When the 121Sb Mössbauer spectrum of FeRhSb6 (C2/m, #12) is calculated with r2SCAN, the mean IS (vs. InSb) is -0.61 mm/s.
When the 121Sb Mössbauer spectrum of BaPdCuSb2 (P4/nmm) is calculated with r2SCAN, the mean IS (vs. InSb) is 0.20 mm/s.
We ran r2SCAN+rVV10 on the 121Sb Mössbauer spectrum of Na2BaZnSb2 (Pmc21, #26) and found that its mean IS (vs. InSb) is 0.85 mm/s.
We ran r2SCAN on the 121Sb Mössbauer spectrum of AuZnSb2 (Cm, #8) and found that its mean IS (vs. InSb) is -1.82 mm/s.
When the 121Sb Mössbauer spectrum of CaCu2Sb2 (P4/nmm, #129) is calculated with r2SCAN, the mean IS (vs. InSb) is 0.31 mm/s.
We ran r2SCAN on the 121Sb Mössbauer spectrum of Mn3Sb(PO4)4 (Cm, #8) and found that its mean IS (vs. InSb) is -1.46 mm/s.
We ran r2SCAN+rVV10 on the 121Sb Mössbauer spectrum of InSn2Sb3 (I4/mmm) and found that its mean IS (vs. InSb) is -1.28 mm/s.
When the 121Sb Mössbauer spectrum of CoFeSb4O12 (Cmmm, #65) is calculated with r2SCAN, the mean IS (vs. InSb) is 7.51 mm/s.
We ran r2SCAN+rVV10 on the 121Sb Mössbauer spectrum of Sb2Se (P1, #1) and found that its mean IS (vs. InSb) is -3.20 mm/s.
When the 121Sb Mössbauer spectrum of Hf4GeSb7 (Pm, #6) is calculated with r2SCAN, the mean IS (vs. InSb) is 0.20 mm/s.
We ran r2SCAN on the 121Sb Mössbauer spectrum of Ca2MgPt4Sb3 (P-4m2, #115) and found that its mean IS (vs. InSb) is 2.03 mm/s.
We ran r2SCAN+rVV10 on the 121Sb Mössbauer spectrum of Y6Sb5Te (C2/m, #12) and found that its mean IS (vs. InSb) is 1.58 mm/s.
We ran r2SCAN on the 121Sb Mössbauer spectrum of U3Cu2Sb3 (P63/mmc) and found that its mean IS (vs. InSb) is 1.73 mm/s.
When the 121Sb Mössbauer spectrum of Pd12AlSb3 (P4/mmm, #123) is calculated with r2SCAN, the mean IS (vs. InSb) is 0.43 mm/s.
We ran r2SCAN+rVV10 on the 121Sb Mössbauer spectrum of ordered LaSb0.5As0.25P0.25 (P2/m, #10) and found that its mean IS (vs. InSb) is 0.99 mm/s.
We ran r2SCAN+rVV10 on the 121Sb Mössbauer spectrum of Cs2BaHgSb2 (Pmc21) and found that its mean IS (vs. InSb) is 0.47 mm/s.
We ran r2SCAN+rVV10 on the 121Sb Mössbauer spectrum of CaSb4Te7 (P-3m1, #164) and found that its mean IS (vs. InSb) is -6.42 mm/s.
When the 121Sb Mössbauer spectrum of ZnSbN (Cm) is calculated with r2SCAN+rVV10, the mean IS (vs. InSb) is -2.35 mm/s.
When the 121Sb Mössbauer spectrum of Pd12SnSb3 (P4/mmm) is calculated with r2SCAN, the mean IS (vs. InSb) is 0.54 mm/s.
We ran r2SCAN on the 121Sb Mössbauer spectrum of Ni3TiSb2(PO4)6 (R3, #146) and found that its mean IS (vs. InSb) is -1.79 mm/s.
We ran r2SCAN+rVV10 on the 121Sb Mössbauer spectrum of Rb3SnSb3 (Cm) and found that its mean IS (vs. InSb) is -0.45 mm/s.
When the 121Sb Mössbauer spectrum of Nb2AlSb3 (P-4m2, #115) is calculated with r2SCAN, the mean IS (vs. InSb) is 1.18 mm/s.
We ran r2SCAN+rVV10 on the 121Sb Mössbauer spectrum of Ca3PtSb2 (Pnma, #62) and found that its mean IS (vs. InSb) is 1.60 mm/s.
When the 121Sb Mössbauer spectrum of Ca2Pd4ZnSb3 (P-4m2) is calculated with r2SCAN, the mean IS (vs. InSb) is 1.56 mm/s.